At the r2SCAN level, SrAu2GeSe2S2 (C2, No. 5) shows a n (E ∥ b) of 2.417, a RI for light linearly polarised in the direction θ = 60° (from z), φ = 0° (from x) of 2.590 and a RI for light linearly polarised in the direction θ = 30° (from z), φ = 180° (from x) of 2.780.
According to r2SCAN, Zn3BeS4 (I-42m, No. 121) has an ordinary index of refraction no (E ⊥ c) of 2.311 and an index of refraction for c-polarized light of 2.303.
According to r2SCAN, WMoS4 (Amm2, No. 38) has a na of 3.725, a n (E ∥ b) of 2.306 and an index of refraction for c-polarized light of 3.695.
At the r2SCAN and r2SCAN+rVV10 level, IO2F (P212121) shows a na of 1.924, a n (E ∥ b) of 2.125 and an index of refraction for c-polarized light of 2.030.
According to r2SCAN, Be2Ge2As3P (C2, No. 5) has a RI for light linearly polarised in the direction θ = 27° (from z), φ = 0° (from x) of 3.246, a n (E ∥ b) of 3.281 and a RI for light linearly polarised in the direction θ = 63° (from z), φ = 180° (from x) of 3.307.
According to r2SCAN, TiSb(PO4)3 (R3c, No. 161) has an ordinary index of refraction no (E ⊥ c) of 1.769 and an index of refraction for c-polarized light of 1.735.
According to r2SCAN and r2SCAN+rVV10, IOF3 (P212121) has a na of 1.754, a n (E ∥ b) of 1.663 and an index of refraction for c-polarized light of 1.745.
At the r2SCAN level, BaSF6 (C2) shows a n (E ∥ b) of 1.511, a RI for light linearly polarised in the direction θ = 43° (from z), φ = 180° (from x) of 1.535 and a RI for light linearly polarised in the direction θ = 47° (from z), φ = 0° (from x) of 1.623.
According to r2SCAN, In3ZrF7 (P1, No. 1) has a RI for light linearly polarised in the direction θ = 54° (from z), φ = 85° (from x) of 1.913, a RI for light linearly polarised in the direction θ = 49° (from z), φ = −43° (from x) of 2.037 and a RI for light linearly polarised in the direction θ = 61° (from z), φ = −161° (from x) of 2.105.
At the r2SCAN level, RhSi3P2 (P1, No. 1) shows a RI for light linearly polarised in the direction θ = 71° (from z), φ = −176° (from x) of 3.930, a RI for light linearly polarised in the direction θ = 83° (from z), φ = 92° (from x) of 4.109 and a RI for light linearly polarised in the direction θ = 21° (from z), φ = −17° (from x) of 4.221.
At the r2SCAN level, defect chalcopyrite CdGa2Se4 (I-4) shows an ordinary index of refraction no (E ⊥ c) of 2.572 and an index of refraction for c-polarized light of 2.578.
According to r2SCAN, CsZn2(BO3)Cl2 (R32, No. 155) has an ordinary index of refraction no (E ⊥ c) of 1.555 and an index of refraction for c-polarized light of 1.558.
According to r2SCAN, CdZnTeSe (Cc, No. 9) has a RI for light linearly polarised in the direction θ = 38° (from z), φ = 180° (from x) of 2.658, a n (E ∥ b) of 2.684 and a RI for light linearly polarised in the direction θ = 52° (from z), φ = 0° (from x) of 2.693.
At the r2SCAN level, In2Te3 (Cc, No. 9) shows a RI for light linearly polarised in the direction θ = 86° (from z), φ = 180° (from x) of 2.936, a n (E ∥ b) of 2.961 and a RI for light linearly polarised in the direction θ = 4° (from z), φ = 0° (from x) of 3.032.
According to r2SCAN, Ba2YScO5 (Cmc21) has a na of 2.004, a n (E ∥ b) of 2.005 and an index of refraction for c-polarized light of 1.954.
According to r2SCAN, YAlO3 (Pmc21, No. 26) has a na of 1.946, a n (E ∥ b) of 1.899 and an index of refraction for c-polarized light of 1.929. Experiment gives YAlO3 (Pnma) a refractive index of 1.97 (mean index) and a refractive index of 1.95.